Simulation summary

| Formula | Space group | System | Theory | Remark | Formation energy from the elements [eV atom⁻¹] | expt. |
|---|---|---|---|---|---|---|
| TaMo | Imma, orthorhombic | - | r2SCAN | - | -0.2 | - |
| PbGe2Te3 | Cm | - | rev-vdW-DF2 | - | -0.3 | - |
| NiZnGe | Imma, orthorhombic | - | SOGGA | doubtful: it includes the strain energy of another functional's geometry | -0.1 | - |
| B5P2As2Sb | R3m, rhombohedral | - | r2SCAN | - | -0.1 | - |
| CsKS | P4/nmm, tetragonal | - | HSE06 | - | -1.1 | - |
| NaH4WNS4 | I-4, tetragonal | - | rVV10 | - | -0.6 | - |
| Sb2O2S | P21/m | - | rVV10 | - | -1.0 | - |
| Sr2P2O7 | C2/m, monoclinic | - | MACE-MPA-0+D3(BJ) (machine-learned potential) | - | -3.0 | - |
| CsRbCdZrO4 | I-4, tetragonal | - | optB88-vdW | - | -2.3 | - |
| CaHgF4 | P4/nmm, tetragonal | 2 + 2 superlattice | PET-MAD-S 1.6 (machine-learned potential) | - | -3.0 | - |
| AuIn | I41/amd, tetragonal | - | WC | - | -0.1 | AuIn (phase not stated): formation enthalpy -10.8 kcal/mol (298.15 K) |
| LiZnSbO4 | I-4, tetragonal | - | RPA@r²SCAN | - | -1.6 | - |
| KZn2AlS4 | I-42m, tetragonal | - | PBEsol+D3(BJ) | doubtful: it includes the strain energy of another functional's geometry | -1.0 | - |
| Si4GeSn3 | P2, monoclinic | - | AM05 | - | 0.1 | - |
| CdZnSn2Sb4 | I-4, tetragonal | - | r2SCAN | - | -0.1 | - |
| Mg2In2Se3Te2 | P-3m1, trigonal | - | r²SCAN+D3(BJ) | - | -0.9 | - |
| AuGeBi | P3m1 | - | PBEsol | - | 0.0 | - |
| In4AlNSb4 | R3m, rhombohedral | - | r2SCAN | - | 0.1 | - |
| Zn3SeTe2 | I-4m2, tetragonal | - | PET-MAD-S 1.6+D3(BJ) (machine-learned potential) | - | -0.6 | - |
| SrCaAuAl | Amm2, orthorhombic | - | PET-OMAD-S (machine-learned potential) | - | -0.5 | - |
| LiYAuTl | F-43m | - | HSE06 | doubtful: it includes the strain energy of another functional's geometry | -0.6 | - |
| Cu2InGaSe4 | I-42m, tetragonal | - | LDA | doubtful: it includes the strain energy of another functional's geometry | -0.4 | - |
| HfZr4S3Se7 | P3m1, trigonal | - | LDA | doubtful: it includes the strain energy of another functional's geometry | -1.4 | - |
| CoNi5Mg2C2 | I4/mmm | - | PBEsol | - | -0.2 | - |
| Mg2GeSe4 | I-42m, tetragonal | - | MS-PBEl | - | -0.8 | - |
| Sc2SnSe | R-3m, rhombohedral | - | optB88-vdW | doubtful: it relaxed to a cell whose proportions differ from the given one's by over 8% | -1.1 | - |
| Nb4AlSiC2 | P-6m2, hexagonal | - | rSCAN | - | -0.7 | - |
| LaAgCuGa3 | P-6m2, hexagonal | - | r2SCAN | - | -0.4 | - |
| W2SiGe3 | Amm2, orthorhombic | - | WC | - | -0.1 | - |
| Zn2Cd5Te7 | Imm2, orthorhombic | - | LDA | doubtful: it includes the strain energy of another functional's geometry | -0.4 | - |
| MoCo2NiAl2 | I4mm, tetragonal | - | optPBE-vdW | - | -0.4 | - |
| Ga2TeS | C2/m, monoclinic | - | rVV10 | - | -0.5 | - |